Simulation summary

We ran RPBE on r2SCAN geometries on Rh impurity in TiC (Fm3̄m, #225) (rich limits set by the pure elements or spontaneous vacancies, ignoring other compounds) (remark: not checked against measurements) and found that its activation energy for interstitial diffusion at equilibrium under Ti-rich conditions, referenced to the most stable site is 5.82 eV and its activation energy for interstitial diffusion at equilibrium under C-rich conditions, referenced to the most stable site is 6.33 eV.

We ran DFT-r2SCAN on dissolved Na in W2C (P-31m) (rich limits set by the pure elements or spontaneous vacancies, ignoring other compounds) (remark: not checked against measurements) and found that its activation energy for interstitial diffusion at equilibrium under W-rich conditions, referenced to the most stable site is 6.16 eV and its activation energy for interstitial diffusion at equilibrium under C-rich conditions, referenced to the most stable site is 6.20 eV.

We ran DFT-r2SCAN on dissolved Cd in Ti5Si3 (P63/mcm) (rich limits set by the pure elements or spontaneous vacancies, ignoring other compounds) (remark: not checked against measurements; this route is in doubt) and found that its activation energy for interstitial diffusion at equilibrium under Ti-rich conditions, referenced to the most stable site is 2.89 eV and its activation energy for interstitial diffusion at equilibrium under Si-rich conditions, referenced to the most stable site is 3.01 eV.

We ran optB86b-vdW on r2SCAN geometries on Ru impurity in ZrSi₂ (Cmcm, #63) (rich limits set by the pure elements or spontaneous vacancies, ignoring other compounds) (remark: not checked against measurements) and found that its activation energy for interstitial diffusion at equilibrium under Zr-rich conditions, referenced to the most stable site is 3.52 eV and its activation energy for interstitial diffusion at equilibrium under Si-rich conditions, referenced to the most stable site is 3.52 eV.

When Be impurity in TiSi₂ (Cmcm, #63) (rich limits set by the pure elements or spontaneous vacancies, ignoring other compounds) is calculated with optB86b-vdW on r2SCAN geometries (remark: not checked against measurements), the activation energy for interstitial diffusion at equilibrium under Ti-rich conditions, referenced to the most stable site is 4.78 eV and the activation energy for interstitial diffusion at equilibrium under Si-rich conditions, referenced to the most stable site is 3.94 eV.

When Ir impurity in Ti₂N (P4₂/mnm, #136) (rich limits set by the pure elements or spontaneous vacancies, ignoring other compounds) is calculated with DFT-r2SCAN (remark: not checked against measurements; a lower, disordered structure isn't counted; this route is in doubt), the activation energy for interstitial diffusion at equilibrium under Ti-rich conditions, referenced to the most stable site is 2.11 eV and the activation energy for interstitial diffusion at equilibrium under N-rich conditions, referenced to the most stable site is 4.31 eV.

We ran RPBE on r2SCAN geometries on In impurity in Nb₄N₃ (I4/mmm, #139) (rich limits set by the pure elements or spontaneous vacancies, ignoring other compounds) (remark: not checked against measurements) and found that its activation energy for interstitial diffusion at equilibrium under Nb-rich conditions, referenced to the most stable site is 6.69 eV and its activation energy for interstitial diffusion at equilibrium under N-rich conditions, referenced to the most stable site is 8.06 eV.

We ran optB86b-vdW on r2SCAN geometries on Re impurity in IrO₂ (P4₂/mnm, #136) (rich limits set by the pure elements or spontaneous vacancies, ignoring other compounds) (remark: not checked against measurements) and found that its activation energy for interstitial diffusion at equilibrium under Ir-rich conditions, referenced to the most stable site is 6.70 eV and its activation energy for interstitial diffusion at equilibrium under O-rich conditions, referenced to the most stable site is 9.53 eV.

We ran DFT-r2SCAN on dissolved Cr in Ta2N (P-31m) (rich limits set by the pure elements or spontaneous vacancies, ignoring other compounds) (remark: not checked against measurements) and found that its activation energy for interstitial diffusion at equilibrium under Ta-rich conditions, referenced to the most stable site is 6.04 eV and its activation energy for interstitial diffusion at equilibrium under N-rich conditions, referenced to the most stable site is 7.59 eV.

When dissolved Re in Ni2Si (Pnma) (rich limits set by the pure elements or spontaneous vacancies, ignoring other compounds) is calculated with optB86b-vdW on r2SCAN geometries (remark: not checked against measurements; this route is in doubt), the activation energy for interstitial diffusion at equilibrium under Ni-rich conditions, referenced to the most stable site is 4.73 eV and the activation energy for interstitial diffusion at equilibrium under Si-rich conditions, referenced to the most stable site is 5.53 eV.

We ran optB86b-vdW on r2SCAN geometries on Au impurity in Mo₃Si (Pm3̄n, #223) (rich limits set by the pure elements or spontaneous vacancies, ignoring other compounds) (remark: not checked against measurements) and found that its activation energy for interstitial diffusion at equilibrium under Mo-rich conditions, referenced to the most stable site is 7.85 eV and its activation energy for interstitial diffusion at equilibrium under Si-rich conditions, referenced to the most stable site is 6.63 eV.

When dissolved Cu in Pd2Si (P-62m) (rich limits set by the pure elements or spontaneous vacancies, ignoring other compounds) is calculated with optB86b-vdW on r2SCAN geometries (remark: not checked against measurements; this route is in doubt), the activation energy for interstitial diffusion at equilibrium under Pd-rich conditions, referenced to the most stable site is 2.61 eV and the activation energy for interstitial diffusion at equilibrium under Si-rich conditions, referenced to the most stable site is 2.40 eV.